Calculated properties

r2SCAN+rVV10 gives BiMoSbSe5 [P1] a formation energy of -0.5 eV per atom.
r2SCAN+rVV10 gives rhombohedral NiS a formation energy of -0.5 eV per atom. In the lab, NiS (R3m) shows a formation enthalpy of -84.9 kJ/mol, or -0.44 eV/atom (millerite, 298 K).